DFT results

We ran TASK on the (100) face of SrAl₂Te₄ (space group No. 97) (t_film = 12.3 Å) and found that its electron affinity is 2.74 eV. When the (010) face of arsenopyrite-type FeAsTe (t_film = 9.1 Å) is calculated with r2SCAN, the calculated Eg^dir is 0.153 eV. We ran HISS on a Cl-on-Te substitution in palladium ditelluride (space group No. 164) (sublattice concentration 1/36) and found that its average DOS within approximately ±0.4 eV of the Fermi level is 0.364 states/eV per atom. We ran PBEsol on the (100) face of BaMgAgGe₂ (space group No. 119) (t_film = 4.5 Å) and found that its surface formation energy is 0.86 J m⁻². We ran PBEsol on TaMoAs₄ (space group No. 10) and found that its speed of sound (shear waves, polycrystal) is 3.148 km/s and its θD from the mean sound velocity is 403.6 K. When the (100) face of HfNbAu (space group No. 129) (t_film = 6.8 Å) is calculated with PBEsol, the surface formation energy is 2.34 J m⁻². When Be substituting for Mg in chalcopyrite MgSiP2 (space group I-42d) (1 in 10) is calculated with HSE06 (remark: doubtful: it includes the strain energy of another functional's geometry), the substitution energy E_sub is 0.89 eV. When HfLiAu₃Hg (space group No. 8) is calculated with MACE-MPA-0 (machine-learned potential), the K0 is 78 GPa. We ran r2SCAN on Ta4Pt4SiGe3 (space group Cm) and found that its average DOS within approximately ±0.4 eV of the Fermi level is 0.331 states/eV per atom, its G_Hill is 79.40 GPa, its VRH Young's modulus is 210.3 GPa, its E_mix (ref. TaPtGe and TaPtSi, both P21/m) is 5.669 meV per atom, its ν (Hill average) is 0.324 and its longitudinal wave speed cL in a polycrystal is 4.489 km/s. When the (110) surface of YSc2Al (space group P4mm) (9.4 Å film) is calculated with PBEsol, the average DOS within approximately ±0.2 eV of the Fermi level is 1.336 states/eV per atom. When an Au-on-Pd substitution (next to 4 Pd and 8 Pt) in IrPt₄Pd₃ (space group No. 12) (sublattice concentration 1/12) is calculated with BEEF-vdW, the average DOS within approximately ±0.4 eV of the Fermi level is 1.447 states/eV per atom. When PtNi₂B (space group No. 63) is calculated with PBEsol+DMFT, the calculated electronic band gap is 0.00 eV. We ran HSE06 on L10 AuCu (space group No. 123) and found that its average DOS within approximately ±0.2 eV of the Fermi level is 0.242 states/eV per atom. We ran PBEsol on a Lu-on-Er substitution in ErCuSi (space group No. 194) (sublattice concentration 1/8) (remark: doubtful) and found that its substitution energy E_sub is 0.28 eV. When a neutral Ti antisite on the Y site (site 1 of 2) in Y₃TiGa₁₂ (space group No. 123) (32-atom supercell, elemental reference states) is calculated with SCAN+rVV10 (remark: doubtful: it includes the strain energy of another functional's geometry), the formation energy E_f is 1.22 eV. When a Cd-on-Ga substitution in Zn₂Ga (space group No. 139) (sublattice concentration 1/9) is calculated with HSE06, the substitution energy E_sub is 0.10 eV. When the (110) face of ordered W₀.₅Mo₀.₅Al (space group No. 99) (t_film = 4.6 Å) is calculated with PBEsol+DMFT, the largest long-lived d-shell local moment in the paramagnetic state is 0.023 Bohr magnetons, the maximum short-time (τ = 0) d-shell moment is 1.740 Bohr magnetons and the mass enhancement m*/m is 1.047. We ran r2SCAN on AgCu5 (space group Amm2) and found that its cell volume per atom is 12.5 Å^3/atom. We ran r2SCAN on an As-on-Sb substitution in Zr₆IrSb₂ (space group No. 189) (dopant: As, 25%) and found that its cell length a is 7.798 angstrom, its unit-cell edge length c is 3.662 angstrom, its average bond length at the dopant site (9 nearest neighbors) is 2.923 angstrom and its relative change in mean atomic volume is -2.038 %. We ran vdW-DF3-opt2 on a neutral Zr vacancy in ZrTiGeSi3 (space group C2221) (36-atom cell, from the pure elements) (remark: doubtful: it includes the strain energy of another functional's geometry) and found that its formation energy E_f is 3.79 eV. When a Ga-on-Hg substitution in BeHgS₂ (space group No. 160) (sublattice concentration 1/13) is calculated with PET-OMAD-S+D3(BJ) (machine-learned potential), the substitution energy E_sub is -1.64 eV. When the (110) face of Ca₃ZrPd₄ (space group No. 123) (t_film = 9.6 Å) is calculated with HISS, the calculated electronic band gap is 0.00 eV. We ran HSE06 on a Cu-on-Zn substitution in Sc₂ZnAl₃ (space group No. 194) (sublattice concentration 1/6) and found that its average DOS within approximately ±0.4 eV of the Fermi level is 0.554 states/eV per atom. When a neutral Ge vacancy (site 5 of 8) in Ge8SSe3Te4 (space group Pm) (32-atom cell, from the pure elements) is calculated with HSE06 (remark: doubtful: it includes the strain energy of another functional's geometry), the formation energy E_f is 0.62 eV.